First-principles data

| formula | case | functional | remark | result |
|---|---|---|---|---|
| regular Si-Si bond with added H and F near the interface of Si4O5N2 on Si(001) | Si side of interface 1, d = 1.0 Å | HISS | one site in one model; not checked against measurements | fixed-charge (q = +2) binding energy relative to free H and F atoms, positive if bound 8.59 eV; fixed-charge (q = 0) binding energy relative to free H and F atoms, positive if bound 7.16 eV; binding energy (positive if bound) relative to a free H atom and a free F atom (Fermi level at the VBM of Si) 7.50 eV; binding energy (positive if bound) relative to a free H atom and a free F atom (Fermi level at mid-gap of Si) 7.16 eV; binding energy (positive if bound) relative to a free H atom and a free F atom (Fermi level at the CBM of Si) 7.16 eV |
| an O vacancy with added H and F near the interface of amorphous SiO2 on amorphous InGaZnO4 | 0.3 Å into the amorphous SiO2 from interface 1 | r²SCAN | one site in one model; a nearby site is lower; a lower state of another sort isn't counted; not checked against measurements | fixed-charge (q = +2) binding energy relative to free H and F atoms, positive if bound 9.16 eV; Eb relative to isolated H and F atoms (positive if bound), EF at the valence-band maximum of a-InGaZnO4 9.16 eV; binding energy vs. free H + free F atoms (bound if > 0), Fermi energy at the centre of the a-InGaZnO4 gap 9.16 eV; H+F co-passivation binding energy relative to one free atom of each (positive if bound), EF = E_VBM + Eg of amorphous InGaZnO4 9.16 eV |